When Ca2Au3Al [Cm] is calculated with r2SCAN, the states at Fermi level with spin-orbit coupling is 0.51 per eV per atom.